| Crystal | Symmetry | Case | Theory | Remark | ΔEf [eV atom⁻¹] | experimental value |
|---|---|---|---|---|---|---|
| ordered AuAl1.25Ga0.75 | P-43m, no. 215 | - | r²SCAN | - | -0.39 | - |
| tetragonal CsO2 | I4/mmm | - | SevenNet-0 (machine-learned potential) | - | -0.91 | formation enthalpy -286 kJ/mol (298 K) |
| PbCd2Zn3Se6 | Cm, no. 8 | - | GGA-PBE | - | -0.59 | - |
| LiFeP | P4/nmm, no. 129 | - | WC | doubtful: it includes the strain energy of another functional's geometry | -0.70 | - |
| Heusler TiRu2Al | - | - | MACE-MPA-0 (machine-learned potential) | - | -0.78 | - |
| rhombohedral perovskite LaGaO3 | - | - | GGA-PBEsol | doubtful: it includes the strain energy of another functional's geometry | -2.84 | - |
| PbFCl-type SmOCl | - | - | r²SCAN | - | -3.10 | formation enthalpy -1000.4 kJ/mol (tetragonal, 298 K) |
| CoSe | P63/mmc, no. 194 | - | GGA-PBE | doubtful: it includes the strain energy of another functional's geometry | 0.04 | formation enthalpy -14.6 kcal/mol, or -0.317 eV/atom (298 K) |
| HfSn2S6 | C2/m, no. 12 | 2D slab, 1-layer | PBE+D3(BJ) | - | -0.82 | - |
| PbGeCSi | R3m, no. 160 | - | GGA-PBE | - | 0.57 | - |
| TiMoAl6 | C2/m, no. 12 | - | PET-OMAD-S (machine-learned potential) | - | -0.35 | - |
| LiZrNbCu | Pmm2, no. 25 | - | GGA-PBE | - | 0.19 | - |